Simulation summary

According to B3LYP-D4/C-PCM, the second transition state in the aqueous cleavage of the Si-O bond of Si(OCH3)2(CH2CH2CH3)-OCH3 by OH⁻ (3 further explicit waters, etchant at 1 mol/L, associative path; at this point: Si-O breaks and H transfer) has a Si-O distance (bond to the leaving group) of 2.415 Å and a magnitude of the imaginary frequency of 147 cm-1.
At the B3LYP-D4/C-PCM level, the third transition state in the aqueous cleavage of the Si-O bond of Si(OH)3-OGe(OH)3 (a cluster model of SiGe's oxide) by water (helped by H3PO4) (3 further explicit waters, etchant at 1 mol/L, associative path; at this point: H transfer) shows a Si-O distance (bond to the leaving group) of 1.868 Å and a magnitude of the imaginary frequency of 617 cm-1.
According to B3LYP-D4/C-PCM, the first transition state in the aqueous cleavage of the Si-O bond of Si(CH3)(OH)2-OSiH3 (a cluster model of a low-k organosilicate) by water (helped by NH4⁺) (3 further explicit waters, etchant at 1 mol/L, associative path; at this point: Si-O forms and 2 H transfers) has a Si-O distance (bond to the leaving group) of 1.817 Å, a magnitude of the imaginary frequency of 652 cm-1, a Si-O distance (forming bond) of 1.823 Å and an angle between the forming bond and the bond to the leaving group of 172 degrees.
According to B3LYP-D4/C-PCM, the first transition state in the aqueous cleavage of the Si-O bond of Si(OH)3-OSiH3 (a cluster model of SiO2) by water (1 further explicit water, in pure water, associative path; at this point: Si-O forms) has a Si-O distance (bond to the leaving group) of 1.692 Å, a magnitude of the imaginary frequency of 105 cm-1, a Si-O distance (forming bond) of 1.954 Å and an angle between the forming bond and the bond to the leaving group of 81 degrees.
At the B3LYP-D4/C-PCM level, the second reaction intermediate (IM2) in the aqueous-phase Si–O scission of the SiO₂ model cluster Si(OSiH₃)₂F-OSiH₃ by NH₃ (3 further explicit waters, etchant at 1 mol/L, associative path; at this point: adduct) shows a Si-O distance (bond to the leaving group) of 1.740 Å, a Si-N distance (new bond) of 1.960 Å and an angle between the new bond and the bond to the leaving group of 174 degrees.
According to B3LYP-D4/C-PCM, the first transition state in the aqueous cleavage of the Si-O bond of Si(OH)2(O⁻)-OSiH3 (a cluster model of SiO2 in an alkali) by water (3 further explicit waters, in pure water, associative path; at this point: Si-O forms) has a Si-O distance (bond to the leaving group) of 1.669 Å, a magnitude of the imaginary frequency of 176 cm-1, a Si-O distance (forming bond) of 2.402 Å and an angle between the forming bond and the bond to the leaving group of 176 degrees.
At the B3LYP-D4/C-PCM level, the first transition state in the aqueous cleavage of the Si-O bond of Si(OSiH3)F2-OSiH3 (a cluster model of SiO2) by water (helped by F⁻) (3 further explicit waters, etchant at 1 mol/L, associative path; at this point: Si-O forms) shows a Si-O distance (bond to the leaving group) of 1.616 Å, a magnitude of the imaginary frequency of 168 cm-1, a Si-O distance (forming bond) of 2.343 Å and an angle between the forming bond and the bond to the leaving group of 82 degrees.
At the B3LYP-D4/C-PCM level, the intermediate in the aqueous cleavage of the Si-O bond of Si(OH)3-OSn(OH)3 (a cluster model of a silicate of Sn) by HF (3 further explicit waters, etchant at 1 mol/L, associative path; at this point: adduct) shows a Si-O distance (bond to the leaving group) of 1.814 Å, a Si-F distance (new bond) of 1.711 Å and an angle between the new bond and the bond to the leaving group of 179 degrees.
According to B3LYP-D4/C-PCM, intermediate 2 of the SiF₃-OSiH₃ + HF₂⁻ reaction in water (Si–O scission, cluster model of SiO₂) (3 further explicit waters, etchant at 1 mol/L, associative path; at this point: adduct) has a Si-O distance (bond to the leaving group) of 1.797 Å.
According to B3LYP-D4/C-PCM, the second intermediate in the aqueous cleavage of the Si-O bond of Si(OH)3-OH by HF (3 further explicit waters, etchant at 1 mol/L, associative path; at this point: adduct) has a Si-O distance (bond to the leaving group) of 1.857 Å, a Si-F distance (new bond) of 1.712 Å and an angle between the new bond and the bond to the leaving group of 179 degrees.
According to B3LYP-D4/C-PCM, the second TS of aqueous Si–O bond scission by the HF/H₃O⁺ pair in Si(OH)F₂-OSiH₃ (a molecular model of SiO₂) (3 further explicit waters, etchant at 1 mol/L, its parts already together, associative path; at this point: H transfer) has a Si-O distance (bond to the leaving group) of 1.803 Å and a magnitude of the imaginary frequency of 544 cm-1.
According to B3LYP-D4/C-PCM, the third transition state in the aqueous cleavage of the Si-O bond of Si(OH)2F-OSi(OH)3 (a cluster model of SiO2) by HF2⁻ with NH4⁺ (3 further explicit waters, etchant at 1 mol/L, its parts already together, associative path; at this point: Si-O breaks) has a Si-O distance (bond to the leaving group) of 2.260 Å and a magnitude of the imaginary frequency of 112 cm-1.